DFT results

PdNiGe2 (space group #11), under an applied pressure of 3 GPa; DFT (PBEsol); V/N 14.2 Å³ per atom
ZrS2 (space group #186), (0001) plane strained biaxially by +0.5%; DSH; calculated energy band gap 2.12 eV; vs observed: unstrained ZrS2 (C6, P-3m1): band gap 1.68 eV (indirect)
cubic SrVO3; rMS-RPBEl; total magnetic moment per atom 0.20 Bohr magnetons per atom
Sr4MgTe5 (space group #139); TPSS; calculated energy band gap 1.60 eV
MgScTi4Ni6 (space group #139), under uniaxial strain of -1.6% in the [110] direction; MACE-MPA-0 (machine-learned potential); E(ε) − E(0) 0.835 meV/atom; σ_uniaxial (tensile > 0) -1.156 GPa
BaCdAsF (space group P4/nmm), -0.75% uniaxial strain along [001]; DFT (PBEsol); mh* (harmonic average over directions) 0.348 m_e; E(ε) − E(0) 0.175 meV/atom; σ_uniaxial (tensile > 0) -0.305 GPa
HfTa (space group Pm-3m), -1.5% biaxial strain in the (001) plane; DFT (LDA); density of states N(E) averaged over approximately EF ± 0.2 eV 1.713 states/eV per atom; average band velocity magnitude at EF 4.618 10⁵ m/s; mean in-plane stress σ∥ (positive = tensile) -1.683 GPa
Li3TaO4 (space group Pmn21); DFT (LDA) (remark: doubtful); mh* (harmonic average over directions) 3.247 m_e
gamma-SeO2 (space group #26); HSE06+D3(BJ); calculated energy band gap 5.08 eV
C22H12N2O2S (space group P-1), at 0.5 GPa; r²SCAN+D3(BJ) (remark: doubtful: the cell isn't fully relaxed; without LO-TO splitting); highest optical phonon frequency at Γ 3267 cm-1
Nb2WReS8 (space group #6); r²SCAN+rVV10; V/N 18.6 Å³ per atom
TiWCu2Rh2 (space group #44); DFT (r2SCAN); density 11.26 g/cm^3; average nearest-neighbour interatomic distance 2.525 Å; lattice parameter a 4.652 Å; unit-cell edge length b 5.177 Å; unit-cell parameter c 6.913 Å; avg. NN distance at the Ti site (16 neighbors) 2.910 Å